Computed values

We ran HISS + one-dimensional multiphonon theory with HSE06 coupling on the C-C pair (C_Si–C_Si) in diamond cubic Si (spin magnetic moments of 1 and 0 μB in charge states -1 and -2, respectively) (remark: the pair isn't bound at some charges; such values missed their lab check badly, and real capture can be far faster) and found that its σn (direct multiphonon, 300 K, q = -1) is 1.2e-16 cm².
When Hf0.5Zr0.5O2:Sr (3.12 cat%) in the monoclinic P21/c phase with compensating V_O on 1.56% of sites (lattice-matched to the polar phase's (001) plane under -2% biaxial strain, own minimum-energy orientation, cation disorder from a single Zr16Hf15SrO63 SQS) is calculated with LDA (remark: not checked against measurements), the relative energy (polar Pca2_1 film = 0) is -17.2 meV per formula unit.
We ran DD-r²SCAN + one-dimensional multiphonon theory with HSE06 coupling on substitutional Pd on the Ga site in zincblende GaP [F-43m] (spin magnetic moments of 1 and 0 μB in charge states -2 and -3, respectively) (remark: such values missed their lab check badly, and real capture can be far faster) and found that its σn (direct multiphonon, 300 K, q = -2) is 6.4e-19 cm².
We ran PBEsol on r²SCAN+rVV10 geometries on a freestanding GaN thin film with (0001) orientation and 7 cation layers derived from the wurtzite structure (P63mc) (2×2 cell, 3 pairs of OH⁻ (+ face) and H⁺ (− face), 1 Ga → In per 35 Å² cell, dopants in the outermost cation plane at the − face) (remark: the same calculation in r2SCAN+rVV10 missed its lab check) and found that its E(In at site) − E(In at mid-film), negative if favorable is 0.012 eV per In.